{"formula": "gaseous OsOCl4", "case": "name: tetrachlorooxoosmium", "xc": "ωB97M-V without VV10//ωB97X-D3(BJ)", "remark": "not checked against measurements", "orientationally averaged static electronic polarizability [Å3]": 15.2}
{"formula": "gaseous PH2Me", "case": "name: methylphosphine", "xc": "ωB97M-V without VV10//ωB97X-D3(BJ)", "remark": "not checked against measurements", "orientationally averaged static electronic polarizability [Å3]": 6.34}
{"formula": "gaseous Hf(SMe)4", "case": "name: tetrakis(methanethiolato)hafnium", "xc": "ωB97M-V without VV10//ωB97X-D3(BJ)", "remark": "not checked against measurements", "orientationally averaged static electronic polarizability [Å3]": 26.3}
{"formula": "gaseous Me2S", "case": "name: dimethyl sulfide", "xc": "ωB97M-V without VV10//ωB97X-D3(BJ)", "remark": "not checked against measurements", "orientationally averaged static electronic polarizability [Å3]": 7.37}
{"formula": "gaseous GeMe3Cl", "case": "name: chlorotrimethylgermane", "xc": "ωB97M-V without VV10//ωB97X-D3(BJ)", "remark": "not checked against measurements", "orientationally averaged static electronic polarizability [Å3]": 12.4}
{"formula": "gaseous InMe2(SH)", "case": "name: dimethyl(sulfanyl)indium", "xc": "ωB97M-V without VV10//ωB97X-D3(BJ)", "remark": "not checked against measurements", "orientationally averaged static electronic polarizability [Å3]": 13.0}
{"formula": "gaseous FeCp(NH2)", "case": "name: amido(cyclopentadienyl)iron", "xc": "ωB97M-V without VV10//ωB97X-D3(BJ)", "remark": "not checked against measurements", "orientationally averaged static electronic polarizability [Å3]": 13.4}
{"formula": "gaseous P(OEt)3", "case": "name: triethoxyphosphine", "xc": "ωB97M-V without VV10//ωB97X-D3(BJ)", "remark": "not checked against measurements", "orientationally averaged static electronic polarizability [Å3]": 17.1}
{"formula": "gaseous LuF3", "case": "name: lutetium trifluoride", "xc": "ωB97M-V without VV10//ωB97X-D3(BJ)", "remark": "not checked against measurements", "orientationally averaged static electronic polarizability [Å3]": 4.38}
{"formula": "gaseous Ru(OMe)3", "case": "name: trimethoxoruthenium", "xc": "ωB97M-V without VV10//ωB97X-D3(BJ)", "remark": "not checked against measurements", "orientationally averaged static electronic polarizability [Å3]": 14.2}
{"formula": "gaseous CuCl(NH2)", "case": "name: amidochlorocopper", "xc": "ωB97M-V without VV10//ωB97X-D3(BJ)", "remark": "not checked against measurements", "orientationally averaged static electronic polarizability [Å3]": 9.51}
{"formula": "gaseous SbH2(NEtMe)", "case": "name: (ethylmethylamido)dihydridoantimony", "xc": "ωB97M-V without VV10//ωB97X-D3(BJ)", "remark": "not checked against measurements", "orientationally averaged static electronic polarizability [Å3]": 13.5}
{"formula": "gaseous TiCpMe2", "case": "name: (cyclopentadienyl)dimethyltitanium", "xc": "ωB97M-V without VV10//ωB97X-D3(BJ)", "remark": "not checked against measurements", "orientationally averaged static electronic polarizability [Å3]": 17.1}
{"formula": "gaseous Pb(OH)4", "case": "name: tetrahydroxolead", "xc": "ωB97M-V without VV10//ωB97X-D3(BJ)", "remark": "not checked against measurements", "orientationally averaged static electronic polarizability [Å3]": 9.22}
{"formula": "gaseous Fe(C4H6)(CO)2", "case": "name: (butadiene)dicarbonyliron", "xc": "ωB97M-V without VV10//ωB97X-D3(BJ)", "remark": "not checked against measurements; a ground state's spin is unsure", "orientationally averaged static electronic polarizability [Å3]": 16.6}
{"formula": "gaseous GaCl(OiPr)", "case": "name: chloro(isopropoxo)gallium", "xc": "ωB97M-V without VV10//ωB97X-D3(BJ)", "remark": "not checked against measurements", "orientationally averaged static electronic polarizability [Å3]": 13.5}